Calculated properties

Formula & System & Functional & Remark & Result \\
\hline
substitutional C on an O site with added H near the amorphous HfO2/amorphous In3GaZn2O8 interface & 2.5 Å into the amorphous In3GaZn2O8 from interface 1 & TASK & one site in one model; the glass itself may hold the carrier; the passivant doesn't stay bonded at the defect; includes a wider rearrangement of the stack; its depth differs with its charge; the same calculation in HSE06 missed its lab check & +7/+5 CTL referenced to the VBM of amorphous In3GaZn2O8 1.45 eV; +5/+3 CTL referenced to the VBM of amorphous In3GaZn2O8 1.71 eV; +3/-1 CTL referenced to the VBM of amorphous In3GaZn2O8 1.62 eV \\
substitutional C on an O site with added H near the amorphous Al2O3/amorphous In3GaZn2O8 interface & 0.3 Å into the amorphous Al2O3 from interface 1 & HISS & one site in one model; one charge is only metastable; the glass itself may hold the carrier; includes a wider rearrangement of the stack; its depth differs with its charge; the same calculation in HSE06 missed its lab check & +3/-1 CTL referenced to the VBM of amorphous In3GaZn2O8 3.37 eV; +1/0 CTL referenced to the VBM of amorphous In3GaZn2O8 3.99 eV \\